Task: estimate the r2SCAN result for a freestanding sheet of SiTe2 (remark: doubtful).
Answer: electron work function 5.01 eV

Q: What does r2SCAN+rVV10 give for Ti3NbSi2Ge2 (Pmmm) (at p = 4 GPa)?
A: The theoretical bandgap energy is 0.00 eV.

Q: What does GLLB-SC give for NaLiNb2O6 (sodium lithium niobium oxide) (R3) (-2.4% [0001] uniaxial strain)?
A: The conduction-band effective mass is 1.68 m_e.

When HfN (Fm-3m) is measured, the bulk modulus is 260 GPa.
Task: estimate the MS2 result for rock-salt HfN (Fm-3m).
Answer: incompressibility 295 GPa

Task: estimate the PBE result for Co2Pd2GeSi3 (Pm) (lattice parameters set to Co2Ni2GeSi3 values).
Answer: average DOS within approximately ±0.2 eV of the Fermi level 0.257 states/eV per atom

Q: What does r2SCAN give for intermetallic Ru2PtAg (P3m1) (+3% isotropic strain within the (0001) plane)?
A: The a-axis length is 2.829 Å, the unit cell dimension c is 26.68 Å, the D_calc is 13.60 g cm⁻³, the average nearest-neighbor distance is 2.693 Å, the shortest Ag–neighbor distance in the first coordination shell is 2.829 Å and the longest center-to-vertex distance in the Ag coordination polyhedron is 2.895 Å.

Q: What does PET-MAD-S 1.6 (machine-learned potential) give for InAlNSb (R3m)?
A: The elastic stiffness coefficient c44 is 20.47 GPa.

Q: What does r2SCAN+rVV10 give for L10 PdMn (remark: not the ground state)?
A: The total magnetic moment per atom is 2.29 μ_B/atom.

In the lab, Sn3N4 (γ, spinel, Fd-3m) shows a band gap of 1.55 eV.
Task: estimate the PBE0 result for beta-Sn3N4.
Answer: theoretical bandgap energy 2.07 eV

Q: What does PBE give for InGaPSb (P3m1)?
A: The average volume per atom is 28.2 Å³ per atom.

Q: What does PBEsol give for TaNbV2O10 (tantalum niobium vanadium oxide) (P4) (remark: doubtful)?
A: The hole eff. mass (directional harmonic avg.) is 1.644 m_e.

Task: estimate the PW91 result for SnSi7Ge8 (P-4m2).
Answer: elastic stiffness coefficient c13 44.72 GPa, elastic stiffness coefficient c33 121.6 GPa, elastic stiffness coefficient c44 60.59 GPa, Voigt-Reuss-Hill Poisson ratio ν_VRH 0.208, empirical Vickers hardness estimate 7.687 GPa and polycrystalline P-wave velocity 5.843 km s⁻¹